Simulation summary

Task: estimate the PET-OMAD-S (machine-learned potential) result for HfZrTi2O8 (P422) (remark: doubtful: the cell and its end members may not have kept one structure).
Answer: mixing enthalpy with respect to P4/nbm HfTiO<sub>4</sub> and P4/nbm ZrTiO<sub>4</sub> 0.170 meV per atom